Computed values

1. tetragonal AgAl₃As₂Te₂ in P4̄m2: PET-OMAD-S (machine-learned potential) c44 26.43 GPa, Voigt-Reuss-Hill Poisson ratio ν_VRH 0.323, longitudinal acoustic velocity (polycrystalline average) 4.308 km s⁻¹, polycrystalline transverse sound velocity 2.205 km s⁻¹, elastic-constant Debye temperature T_D 247.4 K
2. monoclinic HNb₂ in C2/m: HSEsol (remark: without LO-TO splitting) maximum zone-center phonon frequency (no LO-TO splitting) 1933 1/cm
3. monoclinic O₇Pb₂Sb₂ in C2/m, lattice parameters set to Ca₂Sb₂O₇ values: HSE06 (remark: without LO-TO splitting) maximum zone-center phonon frequency (no LO-TO splitting) 915 1/cm
4. Y2N in I41/amd: PBEsol V/N 20 A^3/atom
5. cubic MgNY₃ in Pm3̄m: optB86b-vdW Voigt–Reuss–Hill shear modulus 49.68 GPa, modulus of elasticity (Hill average) 122.5 GPa, c11 134.9 GPa, c12 46.92 GPa, c44 53.88 GPa, Voigt-Reuss-Hill Poisson ratio ν_VRH 0.232
6. Li4NI in P4/nmm: rVV10 V/N 22 A^3/atom
7. orthorhombic HfInPd in Cmcm: r²SCAN+D3(BJ)-ATM ΔH_f -0.5 eV/atom
8. tetragonal As₄B₄GaSb in I4̄: LDA reciprocal of the direction-averaged inverse hole effective mass 0.264 mₑ
9. CdZnAl4O8 in R3m: optPBE-vdW (remark: doubtful) reciprocal of the direction-averaged inverse hole effective mass 2.150 mₑ
10. orthorhombic BrF₂K₃ in Immm: LDA V/N 23 A^3/atom
11. cubic Pt₇Ru in Fm3̄m: revTPSS ΔH_f 0.0 eV/atom
12. trigonal IMgNaTe in P3m1: r2SCAN computed band gap 3.3 eV
13. hexagonal AsGe₂Ti₃Zr₃ in P6̄2m, under biaxial strain of -1% in the (0001) plane: r2SCAN (remark: without LO-TO splitting) maximum zone-center phonon frequency (no LO-TO splitting) 322 1/cm
14. CuGaW2O6 in R3, +0.8% biaxial strain in the (0001) plane: HSE06 V/N 11 A^3/atom
15. 3R-NbS₂: r²SCAN+D3(BJ) D_calc 4.471 g/cc, avg. NN distance r_NN 2.472 Å, a 3.333 Å, lattice parameter c 18.19 Å, ⟨d_NN⟩ (S site, 3-fold coordination) 2.472 Å [expt.: density 4.4 g/cm³ (rhombohedral, 298 K), a = 3.3, c = 17.92 Å (3R)]
16. MgCdO2 in R3m: r2SCAN lowest ω_opt(Γ) (< 0 if imaginary) 87.76 1/cm